Simulation summary

When ZrTaCo4 (F-43m) is calculated with DFT-r2SCAN, the net magnetic moment μ is 0.83 Bohr magnetons per atom.
We ran DFT-r2SCAN on Cr$_{3}$P (I$\bar{4}$) and found that its net magnetic moment μ is 0.00 Bohr magnetons per atom.
We ran r2SCAN+rVV10 on BaGdI$_{4}$ (C2/c) and found that its net magnetic moment μ is 0.00 Bohr magnetons per atom.
We ran DFT-r2SCAN on Mg$_{2}$ZrPt$_{3}$ (P4/mmm) and found that its net magnetic moment μ is 0.00 Bohr magnetons per atom.